compound, system, theory, remark, lower bound on the base-10 logarithm of the uptake rate on Cu(111) relative to SiO2 at 150 °C, lower bound on the base-10 logarithm of the uptake rate on Cu(111) relative to SiO2 at 250 °C, "upper bound for the uptake rate on Cu(111) relative to that on SiO2, as log10, at 150 °C", "upper bound for the uptake rate on Cu(111) relative to that on SiO2, as log10, at 250 °C"
bare Cu(111) surface relative to amorphous SiO2 with 4.1 OH nm⁻², "initial uptake of HfCl4 after the inhibitor bis(dimethylamino)dimethylsilane (100 Pa; a layer with a one-molecule gap in each cell wherever it stays), precursor at 10 Pa", transition-state theory on rev-vdW-DF2//r2SCAN+rVV10 (no better than guessing on published processes), "this method missed its lab check on sticking probabilities; first steps on ideal surfaces, not a film's selectivity; one patch of a glass that a learned potential made; the limits are for a further step that takes 1 s or no time; the slab has a lower form; this approach missed its lab check on selectivity; uptake on SiO2 may be too high", -6.5, -7.4, 2.3, 2.8